{"compound": "ZrMnRhGe", "space_group": "F-43m", "method": "PET-OMat-S+D3(BJ) (machine-learned potential)", "lowest optical phonon at the zone centre (negative if imaginary) [cm⁻¹]": 188.8}
{"compound": "CoPt7", "space_group": "Fm-3m", "method": "SevenNet-0 (machine-learned potential)", "lowest optical phonon at the zone centre (negative if imaginary) [cm⁻¹]": 42.43}
{"compound": "InLaS2", "space_group": "R-3m", "method": "DFT-PBEsol", "lowest optical phonon at the zone centre (negative if imaginary) [cm⁻¹]": -49.30}
{"compound": "Na4UO5", "space_group": "I4/m", "system": "uniaxial [001] strain of +2.25%, laterally clamped", "method": "DFT-r2SCAN", "lowest optical phonon at the zone centre (negative if imaginary) [cm⁻¹]": 119.3, "mean electronic relative permittivity": 3.285, "long-wavelength refractive index (mean over directions)": 1.812, "birefringence (extraordinary less ordinary index)": 0.092}
{"compound": "FeRu2Rh", "space_group": "I-4m2", "method": "SevenNet-l3i5 (machine-learned potential)", "remark": "not the ground state", "lowest optical phonon at the zone centre (negative if imaginary) [cm⁻¹]": -76.59}
{"compound": "HfSnSe4", "space_group": "P-3m1", "system": "+2% isotropic strain within the (0001) plane", "method": "r2SCAN+D3(BJ)", "lowest optical phonon at the zone centre (negative if imaginary) [cm⁻¹]": 20.76}
{"compound": "Fe3CoNi8", "space_group": "C2/m", "method": "MEAM (force field)", "lowest optical phonon at the zone centre (negative if imaginary) [cm⁻¹]": 128.5}
{"compound": "CsUO3Br", "space_group": "P21/m", "method": "DFT-r2SCAN", "lowest optical phonon at the zone centre (negative if imaginary) [cm⁻¹]": 27.85, "mean electronic relative permittivity": 3.451, "long-wavelength refractive index (mean over directions)": 1.858}
{"compound": "4H-GeC", "space_group": "P63mc", "system": "-1.5% uniaxial strain along [0001]", "method": "DFT-PBEsol", "lowest optical phonon at the zone centre (negative if imaginary) [cm⁻¹]": 117.0, "mean electronic relative permittivity": 7.940, "long-wavelength refractive index (mean over directions)": 2.818, "birefringence (extraordinary less ordinary index)": 0.001}
{"compound": "Ti2Ni7", "space_group": "Fmmm", "method": "EAM (force field)", "lowest optical phonon at the zone centre (negative if imaginary) [cm⁻¹]": 74.18}
{"compound": "PbZn4SSe4", "space_group": "R3m", "method": "MACE-MPA-0 (machine-learned potential)", "lowest optical phonon at the zone centre (negative if imaginary) [cm⁻¹]": -92.77}
{"compound": "C22H8S6", "space_group": "P-1", "system": "1 GPa", "method": "rVV10", "lowest optical phonon at the zone centre (negative if imaginary) [cm⁻¹]": 36.30}
{"compound": "TaW2Co", "space_group": "Fm-3m", "method": "DFT-PBEsol", "remark": "not the ground state", "lowest optical phonon at the zone centre (negative if imaginary) [cm⁻¹]": 123.5}
{"compound": "BaAuP", "space_group": "I-4m2", "method": "DFT-HSE06", "lowest optical phonon at the zone centre (negative if imaginary) [cm⁻¹]": 47.05}
{"compound": "La3Ni2", "space_group": "I4/mmm", "method": "SevenNet-l3i5 (machine-learned potential)", "lowest optical phonon at the zone centre (negative if imaginary) [cm⁻¹]": -26.14}
{"compound": "VMnCoNi", "space_group": "Pmmm", "method": "MACE-MPA-0 (machine-learned potential)", "lowest optical phonon at the zone centre (negative if imaginary) [cm⁻¹]": 158.1}
{"compound": "Ti3V3MoNi", "space_group": "R-3", "method": "DFT-PBEsol", "lowest optical phonon at the zone centre (negative if imaginary) [cm⁻¹]": 108.0}
{"compound": "silicon", "space_group": "C2/m", "system": "+3.6% isotropic strain within the (010) plane", "method": "DFT-PBEsol", "lowest optical phonon at the zone centre (negative if imaginary) [cm⁻¹]": 89.20}
{"compound": "Al3AsSb2", "space_group": "Cm", "method": "PET-MAD-S 1.6 (machine-learned potential)", "lowest optical phonon at the zone centre (negative if imaginary) [cm⁻¹]": -34.06}
{"compound": "V6RhPd", "space_group": "Pm-3", "method": "DFT-HSE06", "lowest optical phonon at the zone centre (negative if imaginary) [cm⁻¹]": 144.7}
{"compound": "Pd2AuCuSn4", "space_group": "P-3m1", "method": "PET-OMat-S (machine-learned potential)", "lowest optical phonon at the zone centre (negative if imaginary) [cm⁻¹]": 52.24}
{"compound": "ThCu2As2", "space_group": "P-3m1", "method": "MACE-MPA-0 (machine-learned potential)", "lowest optical phonon at the zone centre (negative if imaginary) [cm⁻¹]": 66.92}
{"compound": "LiLuRhSb", "space_group": "F-43m", "method": "DFT-HSE06", "lowest optical phonon at the zone centre (negative if imaginary) [cm⁻¹]": 143.2}
{"compound": "C11H12FIN4O3", "space_group": "P1", "system": "at 2 GPa", "method": "MACE-MPA-0+D3(BJ) (machine-learned potential)", "lowest optical phonon at the zone centre (negative if imaginary) [cm⁻¹]": 52.30}
{"compound": "Y2Pt4ZnGa3", "space_group": "P-4m2", "method": "SevenNet-0 (machine-learned potential)", "lowest optical phonon at the zone centre (negative if imaginary) [cm⁻¹]": 32.44}
{"compound": "C18H14O2S2", "space_group": "P-1", "method": "rVV10", "lowest optical phonon at the zone centre (negative if imaginary) [cm⁻¹]": 52.88}
{"compound": "C16H6F4N2O2", "space_group": "P21/c", "system": "4 GPa", "method": "r2SCAN+D3(BJ)", "lowest optical phonon at the zone centre (negative if imaginary) [cm⁻¹]": 58.18}
{"compound": "Pd9CoSn2", "space_group": "P4/mmm", "method": "SevenNet-0 (machine-learned potential)", "lowest optical phonon at the zone centre (negative if imaginary) [cm⁻¹]": 54.38}
{"compound": "Cs4KCuO2Te", "space_group": "P4/mmm", "method": "DFT-PBEsol", "lowest optical phonon at the zone centre (negative if imaginary) [cm⁻¹]": 22.05}
{"compound": "Ga7P6Sb", "space_group": "R3m", "method": "PET-OMat-S (machine-learned potential)", "lowest optical phonon at the zone centre (negative if imaginary) [cm⁻¹]": 34.39}
{"compound": "Nb2V2CN3", "space_group": "Cmmm", "method": "MACE-MPA-0 (machine-learned potential)", "lowest optical phonon at the zone centre (negative if imaginary) [cm⁻¹]": 62.99}
{"compound": "Hf4Ga2S", "space_group": "C2/m", "method": "PET-OMat-S (machine-learned potential)", "lowest optical phonon at the zone centre (negative if imaginary) [cm⁻¹]": 71.98}